Within LAK on r²SCAN geometries, a Zn atom (neighbours O at 2.01, 2.02, 2.04, 2.10 and 2.21 Å; nearest metal Zn at 2.89 Å; 2.58 Å from the defect) at interstitial H (charge 0; as H on metal; nearest metals Zn at 1.7 Å, Zn at 2.2 Å, Zn at 2.6 Å, In at 2.6 Å and Zn at 2.6 Å) in non-crystalline In-Zn oxide of metal composition In:Zn = 1:5 (remark: a learned potential made the glass; the isotropic part lacks core polarization; this form is never the stable one in HSE06) is found to have an isotropic ⁶⁷Zn hyperfine coupling constant of -6.6 MHz, a ⁶⁷Zn hyperfine principal value (smallest in magnitude) of -6.4 MHz, a ⁶⁷Zn hyperfine principal value (intermediate in magnitude) of -6.7 MHz and a ⁶⁷Zn hyperfine tensor eigenvalue of greatest magnitude of -6.9 MHz.

the +2 charge state of the peroxide created when holes self-trap in amorphous InGaZnO₄ with its density lowered to 4.75 g/cm³ (on atoms up to a few Å from a valence-band-edge O atom initially bound to Zn at 1.91 and 1.98 Å and to In at 2.06 Å, Fermi energy at the conduction band edge, with respect to the perfect film) was studied in r2SCAN (remark: a learned potential made the glass; not checked against measurements, and a related check on crystals missed; one site in one model; the holes would rather be in the valence band), where its formation energy in charge state +2 equals 3.62 eV.

an O vacancy near the interface of amorphous HfO2 on amorphous In2O3 (0.3 Å into the amorphous In2O3 from interface 2, at a site bonded to 2 Hf + 2 In) was studied in HSE06 (remark: one site in one model), where its M_tot (spin) for charge state 0 equals 0.00 μB and its d_min(In–In) across the vacancy, q = 0 equals 3.00 Å.

A surface Rh atom (bonded to 9 Rh, and to C and Al of the adsorbate; 0.2 Å above the adsorbate-free surface's top heavy atom; one of 2 alike) beside intact adsorbed AlHMe2 on bare Rh(111) (coverage 1.01 per nm²) was studied in r²SCAN ΔSCF on r²SCAN+rVV10 geometries (remark: its lab check passed, but had no case like this; at best metastable, as a reacted form is lower), where its binding energy of the Rh 3d5/2 photoemission line (zero at the Fermi level, calibrated using one measured line) equals 307.21 eV, its Rh 3d5/2 binding energy shift relative to the substrate peak equals -0.01 eV, its Rh 3d5/2 CLS in the initial-state approximation, relative to the substrate peak equals -0.30 eV and its Rh 3d5/2 final-state shift vs. the substrate line equals 0.29 eV.

Within r²SCAN+rVV10, the reaction Ru(tmm)(CO)3 → Ru(tmm)(CO)2* + CO* (Ru(tmm)(CO)3 = tricarbonyl(trimethylenemethane)ruthenium) at a full inhibitor layer of ethanol (bound by EtOH → C2H5O* + ½ H2; 4.2 per nm²) on bare Pt(111) (1.67 nm² cell) (remark: not checked against measurements; the reference layer relaxed to a lower form) is found to have an energy of the adsorbed products relative to the separated reactants of -0.71 eV.

Within scalar-relativistic Hartree-Fock, a single gas-phase pair of neutral Rb and Re atoms (lowest electronic state found, head-on collision, vs. center-of-mass energy) (remark: not checked against measurements; lacks spin-orbit coupling, which matters here) is found to have a minimum interatomic separation R_min in a collision at 1 eV of 2.977 Å, a minimum interatomic separation R_min in a collision at 3 eV of 2.443 Å, a minimum interatomic separation R_min in a collision at 10 eV of 1.870 Å, a minimum interatomic separation R_min in a collision at 30 eV of 1.526 Å and a minimum interatomic separation R_min in a collision at 100 eV of 1.203 Å.

Within r²SCAN+rVV10, a slab model of the monoclinic Hf₀.₅Zr₀.₅O₂ (110) surface (P21/c, free-standing, 8 cation layers) (Hf and Zr alternating plane by plane, 3 surface O swapped for 2 F apiece on each side of a cell of area 38 Å²) (remark: the same calculation in HSE06 missed its lab check; the k-mesh can miss a band edge) is found to have a bulk-referenced ionization potential on the side with the higher vacuum level of 9.89 eV and an IE from the bulk valence band edge (lower-E_vac face) of 9.72 eV.

Within HSE06, CaPdIn₂ (Cmcm) (geometry optimized at the r²SCAN level, axis convention a < c < b) is found to have a (ρ₀λ)_a, constant mean free path of 15.8 ×10⁻¹⁶ Ω m², a ρ₀λ product along b (constant mean free path approximation) of 20.5 ×10⁻¹⁶ Ω m², a product of bulk resistivity and electron mean free path for current along c, with constant mean free path of 13.1 ×10⁻¹⁶ Ω m² and a ρλ (constant λ, from direction-averaged σ) of 15.9 ×10⁻¹⁶ Ω m².

Within r2SCAN, polar orthorhombic (Pca21) Hf₀.₇₅Zr₀.₂₅O₂ with Ga on 6.25% of the cation sites and compensating vacancies on 1.56% of the O sites (σ = 0, single SQS configuration, Hf₂₃Zr₇Ga₂O₆₃) (remark: not checked against measurements) is found to have a Hill-averaged bulk modulus of 198 GPa and a polycrystalline shear modulus in the Hill approximation of 97 GPa.

Within rev-vdW-DF2//r²SCAN+rVV10, the reaction O-SiH2(NHtBu)* + H → O-SiH(NHtBu)* + H2 (hydrogen abstraction by a radical; following O-H* + SiH2(NHtBu)2 → O-SiH2(NHtBu)* + tBuNH2; the grafted Si is bonded to one O of the surface) on α-cristobalite SiO₂(101) at a hydroxyl coverage of 4.9 nm⁻² (one OH per silanol Si) (cell area 1.63 nm²) (remark: not checked against measurements; no saddle was found) is found to have an overall ΔE‡ including the desorption step (greatest rise from any state to any that follows it) of 0.06 eV.

the reaction Mo(N(CH3)2)3(NH2)* → Mo(HN(CH3)2)(N(CH3)2)2(NH)* on Mo/N-terminated β-Mo2N(001) was studied in optB88-vdW//rev-vdW-DF2 (remark: this method puts whole depositions too far uphill), where its Δ_rE for separately adsorbed species equals 0.04 eV.

The reaction Al* + 3 F* + 3 C2H6(g) → Al vacancy + Al(C2H5)3(g) + 3 HF(g) at a top Al atom (originally bonded to 4 F and 2 O) on amorphous AlOF (a-AlOF) (rebuilt surface structure, A_cell = 1.39 nm²) was studied in rev-vdW-DF2//r²SCAN+rVV10 (remark: r2SCAN+rVV10 missed its lab check on which materials etch; one site of one small amorphous model), where its net reaction energy per atom removed equals 10.66 eV.

Within scalar-relativistic r²SCAN, an isolated pair of neutral He and Ir atoms (lowest electronic state found) is found to have an energy of the highest occupied orbital at an internuclear distance of 0.1 Å of -6.13 eV, an energy of the highest occupied orbital at an internuclear distance of 0.125 Å of -6.15 eV, an energy of the highest occupied orbital at an internuclear distance of 0.15 Å of -6.14 eV, an energy of the highest occupied orbital at an internuclear distance of 0.2 Å of -5.94 eV, an energy of the highest occupied orbital at an internuclear distance of 0.25 Å of -5.78 eV and an energy of the highest occupied orbital at an internuclear distance of 0.3 Å of -5.56 eV.

Si-site Ca (Ca_Si) in GeSi₃ (P4̄m2) (at the 2g position of the ordered alloy, a site surrounded by 2 Si and 2 Ge atoms at 2.38 Å on average) was studied in DD-RSH-CAM (remark: may be too deep; a charge may not be stable; this method missed its lab check), where its (-1/-2) charge transition level above the VBM equals 0.76 eV and its (-1/-2) charge transition level below the CBM equals 0.14 eV.

Within r2SCAN, As on O's site in beta-Ga2O3 (C2/m) (on the O site with 4 Ga neighbours at a mean 2.01 Å, net spin 1 μB at charge +4 and 0 μB at charge +3) (remark: it has rearranged away from the named sites; one charge is never the lowest (negative U); an unsure charge correction; such values missed their lab check) is found to have a relaxation energy in charge state +4, from the equilibrium geometry of charge state +3 of 1.47 eV and a relaxation energy in charge state +3, from the equilibrium geometry of charge state +4 of 1.38 eV.

Within PBEsol + Boltzmann transport with a constant mean free path, CrB-type scandium monosilicide (relaxed using the r2SCAN functional, c the shortest axis and b the longest) (remark: the same calculation in r2SCAN missed its lab check; so anisotropic that a polycrystal's value can lie far from the mean) is found to have an ordinary Hall coefficient for B ∥ a and ω_cτ ≪ 1 at 295 K (R_H < 0 for electrons) of 0.198 ×10⁻¹⁰ m³/C, an ordinary Hall coefficient for B ∥ b and ω_cτ ≪ 1 at 295 K (R_H < 0 for electrons) of 0.084 ×10⁻¹⁰ m³/C, a low-field ordinary R_H (295 K, H ∥ c) of 3.47 ×10⁻¹⁰ m³/C and an ordinary Hall coefficient R_0 in the weak-field limit at 295 K, averaged over directions (negative for electron-like carriers) of 1.25 ×10⁻¹⁰ m³/C.

Within LAK on r²SCAN geometries, an In atom (bonded to 5 O and 1 H; to 6 O without the defect; 2.22 Å from the defect) at an O vacancy holding one H (charge +1; as H on metal; the missing O was bonded to 3 In and 1 Ga; nearest metals Ga at 1.8 Å, In at 2.2 Å, In at 2.3 Å, In at 2.3 Å and In at 3.4 Å) in amorphous 5:1:3 indium-gallium-zinc oxide (remark: such values missed their lab check, which had only other elements; a learned potential made the glass) is found to have a C_Q (e²qQ/h) of ¹¹⁵In of 259 MHz.

AlH₃(a) → AlH₂(a) + H(a) on RhAl(110)-Al/Rh was studied in optB88-vdW//rev-vdW-DF2 (remark: the same calculation in rev-vdW-DF2 missed its lab check), where its activation barrier relative to the adsorbed reactant equals 0.04 eV and its E_TS − E(gas-phase reactant) equals -3.00 eV.

Within r²SCAN ΔSCF on r²SCAN+rVV10 geometries, a surface Al atom (bonded to 9 Al, and to Si of the adsorbate; 0.2 Å above the adsorbate-free surface's top heavy atom) beside reacted SiCl4 (split into Cl3Si (on Al) and Cl (on Al)) on bare Al(111) (coverage 0.91 per nm²) (remark: its lab check passed, but had no case like this; other products may be lower) is found to have a binding energy of the Al 2p3/2 photoemission line (zero at the Fermi level, calibrated using one measured line) of 72.58 eV, an Al 2p3/2 binding energy shift relative to the substrate peak of -0.07 eV, an Al 2p3/2 CLS in the initial-state approximation, relative to the substrate peak of -0.09 eV and an Al 2p3/2 final-state shift vs. the substrate line of 0.02 eV.

Within r²SCAN+rVV10//PBE0-D3(BJ), the gas-phase reaction Mo(C6H6)(CO)3 → Mo(CO)3 + C6H6 (remark: not checked against measurements) is found to have a heat of reaction, ΔH, at 298 K of 253.5 kJ/mol.

*Ti(CH₂)(CH₃) → *Ti(CH₃) + *CH₂ on the Al-terminated (110) facet of Al₃Ti was studied in RPBE//rev-vdW-DF2 (remark: this method puts whole depositions too far uphill), where its Δ_rE for separately adsorbed species equals 0.59 eV.

Within HSE06, F on O's site in amorphous In-Ga-Zn oxide (In:Ga:Zn = 1:2:1) (at an O site originally bonded to Zn at 1.99 Å, In at 2.16 Å, Ga at 2.18 Å, In at 2.23 Å, Fermi level at the conduction band minimum, against ½F2 and ½O2) (remark: a learned potential made the glass; not checked against measurements; one site in one model) is found to have a formation energy in charge state +1 of -1.03 eV.

Within r2SCAN, Be-Si co-doped wurtzite GaN with 12.5% Be and 12.5% Si on the cation sites (σ = 0, single SQS configuration, Ga₃₆Be₆Si₆N₄₈) (remark: not checked against measurements) is found to have a static k value perpendicular to the c-axis at fixed strain of 9.85 and an ε_zz (static, z ∥ c) at constant strain of 11.22.

Within RPBE//rev-vdW-DF2, the surface reaction CHCHCHCCHCO* + O* ⟶ CCHCHCCHCO* + OH* on the Ir(111) slab (remark: not checked against measurements) is found to have a Δ_rE for separately adsorbed species of 0.06 eV.

Hydrogen trapped by the zirconium vacancy in zirconium(III) nitride (ZrN) (Fm3̄m) (H adjacent to 1 N) was studied in r2SCAN, where its net Bader charge of hydrogen equals 0.45 e and its volume of the H atom's Bader basin equals 2.8 Å³.

Within r²SCAN-D4/SMD//B3LYP-D4 with 12 explicit outer waters, [Fe(H₂O)₆]³⁺ + C₅H₈NO₂⁻ ⇌ [Fe(C₅H₉NO₂)(OH)(H₂O)₄]²⁺ + H₂O in water (ligand, in any protonation state: L-prolinate) (remark: the same calculation in ωB97M-V/SMD missed its lab check; the method's mean absolute error on like measurements is 1.9 log units) is found to have a log10 of the complex formation constant at 25 °C of 9.2.

the reaction [Ag(HSO₄)(H₂O)₃](aq) ⇌ [Ag(SO₄)(H₂O)₃]⁻(aq) + H⁺(aq) (ligand, in any protonation state: sulfate) was studied in r²SCAN-D4/SMD//B3LYP-D4 with no outer waters and a literature proton hydration energy (remark: the same calculation in ωB97M-V/SMD missed its lab check; the method's mean absolute error on like measurements is 4.0 log units; a structure keeps a stray imaginary mode), where its acid dissociation constant (pKa) at 25 °C equals 2.0.

An In atom (bonded to 5 O; 2.50 Å from the defect) at an O vacancy holding two H (charge +2; as one H on metal and a hydroxyl; the missing O was bonded to 2 In and 2 Ga; nearest metals Ga at 1.8 Å, Ga at 2.2 Å, In at 2.4 Å, In at 2.5 Å and Zn at 3.5 Å) in amorphous 4:2:3 indium-gallium-zinc oxide was studied in LAK on r²SCAN geometries (remark: such values missed their lab check, which had only other elements; a learned potential made the glass), where its C_Q (e²qQ/h) of ¹¹⁵In equals -112 MHz.

Within RPBE on rescaled PBEsol geometries, a step running parallel to [011] on Al-terminated (100) terraces of nickel monoaluminide (NiAl) (Pm3̄m) (vicinal (6 1̄ 1), 12.2 Å terraces, step height one layer, no reconstruction, lowest-energy PBEsol edge termination at mid-range μ, minimum edge CN = 7 on Al, Al deficit of 1 per period vs. bulk plus terraces) (remark: such dipoles came out smaller than the few measured ones) is found to have a step-induced dipole moment μ per edge repeat (μ > 0 lowers the work function) of -0.185 D.

the reaction CH2NH* → CH2N* + H* on Al/Co-terminated CoAl(110) was studied in optB88-vdW//rev-vdW-DF2 (remark: not checked against measurements), where its Δ_rE for separately adsorbed species equals -0.65 eV.

Within r²SCAN+rVV10 + harmonic transition-state theory on rescaled r²SCAN geometries and vibrations, N diffusing interstitially in copper dialuminide (CuAl₂) (I4/mcm) (∥ [001], fastest axis) (remark: not checked against measurements) is found to have a log₁₀[D(100 °C)/(m² s⁻¹)] of -29.6, a log₁₀[D(400 °C)/(m² s⁻¹)] of -19.0, a log₁₀[D(800 °C)/(m² s⁻¹)] of -14.0, an apparent activation energy of the diffusion coefficient at 400 °C of 1.77 eV and a log₁₀ of the diffusivity prefactor in m²/s at 400 °C of -5.7.

Within PBE0-D3(BJ)//ωB97X-D3(BJ), ion-pair production in the gas phase (e + MoCl₂ → MoCl⁺ + Cl⁻ + e) (remark: not checked against measurements) is found to have a thermochemical onset at 0 K of 8.52 eV.